Simulation summary

According to r2SCAN, Nb3ZrC2N2 (Pmmm, No. 47) has an energy of formation of -1.09 eV per atom.

According to PBEsol, Ga3Tl2P3S3 (Pm, No. 6) has an energy of formation of -0.27 eV per atom.

According to SCAN+rVV10, GaIn3S4Te2 (P1, No. 1) has an energy of formation of -0.58 eV per atom.

According to r2SCAN, Zn2BaCs2Se3S (Cm, No. 8) has an energy of formation of -1.41 eV per atom.